Crystal; Space group; System; Functional; Remark; Result
(0001)-oriented wurtzite-phase ZnO, surface-hydroxylated to 5.6 bridging OH groups/nm²; -; "surface Zn atom (bonded to 3 O, and to O of the adsorbate; 1.4 Å below the adsorbate-free surface's top heavy atom) beside the adsorbed product of the step O-GaEt2* + H2O → O-GaEt(OH)* + C2H6 (earlier: GaEt3 binds at O-H and loses Et as C2H6), adsorption density 0.92 nm⁻²"; r2SCAN on r2SCAN+rVV10 geometries; "the slab has an unscreened polarization field; the product may have lower forms"; "ground-state partial charge on Zn from Bader analysis 1.28 e; QTAIM charge of Zn in the presence of the core hole, including the hole's charge 1.88 e"
monoclinic indium gallium zinc oxide (InGaZnO4); P2/m; Zn antisite on the Ga site adjacent to interstitial H, Ga/Zn row ordering, q = 0; DFT-r2SCAN; -; "Bader atomic charge at a single Zn site (distance to defect centre: 1.0 Å) 1.33 e; Bader atomic charge at a single O site (distance to defect centre: 1.3 Å) -1.31 e; Bader atomic charge at a single O site (distance to defect centre: 1.7 Å) -1.30 e; ⟨q_Bader⟩ over 2 O atoms at 2.6 Å from the defect centre -1.29 e; Bader atomic charge at a single O site (distance to defect centre: 2.7 Å) -1.30 e; ⟨q_Bader⟩ over 2 Zn atoms at 2.8 Å from the defect centre 1.33 e"
cubic hafnium(III) nitride (HfN); Fm-3m; migration of the Zn interstitial; DFT-r2SCAN; -; "Q_Bader(Zn), lowest-energy state -1.11 e; local magnetic moment on Zn in the most stable configuration 0.0 Bohr magnetons; defect-induced volume change upon relaxation, lowest-energy state 22.8 Å3; minimum Zn-N distance in the ground state 1.85 Å; minimum Zn-Hf distance in the ground state 2.39 Å"